## GeAsSe [Pnna], -1.5% biaxial strain in the (001) plane
DD-PBE0 results
calculated smallest direct gap: 2.363 eV